Calculated properties

| Formula | System | Functional | Remark | Result |
|---|---|---|---|---|
| S at the Rh/TiN coincidence phase boundary with (111) planes facing each other and N-terminated TiN | areal solute density 1/1.00 nm⁻², commensurate 16:13 surface cells, θ = 13.9°, ε(TiN) = -0.4%, -0.4% | RPBE | not checked against measurements; an idealized interface, with no sites tried inside the TiN | minimum segregation energy over all sites, relative to a substitutional site in bulk Rh (negative if bound) -1.30 eV |
| Ta at the Σ3 (112)[1-10] symmetric tilt grain boundary in fcc Rh | substituting on the most compressed Rh site, one solute atom per 0.71 nm² | DFT-r2SCAN | this method missed its lab check | segregation energy ΔE_seg from a bulk Rh substitutional site (negative if bound) 0.12 eV |
| Al at the coincidence interface of Rh(111) with O-terminated α-quartz SiO2(0001) | most stable interstitial site, one solute atom per 0.81 nm², matched at 13:4 surface cells, rotated by 13.9°, SiO2 strained by -1.5% and -1.5% | DFT-r2SCAN | not checked against measurements; an idealized interface, with no sites tried inside the SiO2; an atom of the other material was displaced | segregation energy ΔE_seg from a bulk Rh substitutional site (negative if bound) -2.06 eV |
| Ti at the coincidence interface of Rh(111) with Al-terminated α-Al2O3(0001) | substituting on the most open Rh site, one solute atom per 0.75 nm², matched at 3:1 surface cells, rotated by 30°, Al2O3 strained by -2.2% and -2.2% | DFT-r2SCAN | not checked against measurements; an idealized interface, with no sites tried inside the Al2O3; the cell's two interfaces act on each other across the thin layer; the host has moments that may be an artifact | segregation energy ΔE_seg from a bulk Rh substitutional site (negative if bound) -0.32 eV |
| Si at the Rh(111)/β-Si3N4(0001) coincidence interface | solute on an Rh site 0.8 Å from the interface, one per 1.56 nm², 25:3 cell match, 30° rotation, Si3N4 strain 2% and 2% | DFT-r2SCAN | not checked against measurements; an idealized interface, with no sites tried inside the Si3N4 | segregation energy ΔE_seg from a bulk Rh substitutional site (negative if bound) -0.23 eV |
| fluorine at the coincidence-lattice interface of rhodium (111) with the nitrogen-terminated (0001) face of WC-type TaN | areal solute density 1/1.00 nm⁻², commensurate 16:13 surface cells, θ = 13.9°, ε(TaN) = 1.5%, 1.5% | RPBE | not checked against measurements; an idealized interface, with no sites tried inside the TaN | minimum segregation energy over all sites, relative to a substitutional site in bulk Rh (negative if bound) -1.80 eV |